## Mg on Ga's site near the interface of amorphous SiO2 on amorphous InGaZnO4, 2.7 Å into the amorphous InGaZnO4 from interface 1
TASK results
remark: one site in one model; the glass itself may hold the carrier; involves a charge at which the stack's own anions bond to each other; the same calculation in HSE06 missed its lab check
(+1/-1) charge transition level above the VBM of amorphous InGaZnO4: 0.16 eV

## oxygen vacancy with incorporated nitrogen near the interface between amorphous Al2O3 and the amorphous InGaZnO4 beneath it, 2.5 angstroms inside the InGaZnO4 (amorphous) from interface 2
HISS results
remark: one site in one model; a metastable level in HSE06; the glass itself may hold the carrier; the defect moves or rebonds away from this site; a nearby site is lower; a lower state of another sort isn't counted; includes a wider rearrangement of the stack; an unsure charge correction; the same calculation in HSE06 missed its lab check
(+4/+3) charge transition level above the VBM of amorphous InGaZnO4: 3.50 eV

## Ga-site Cu near the a-HfO2/a-InGaZnO4 interface, 3.1 angstroms inside the InGaZnO4 (amorphous) from interface 1
DFT-HSE06 results
remark: one site in one model
(0/-1) charge transition level above the VBM of amorphous InGaZnO4: 1.31 eV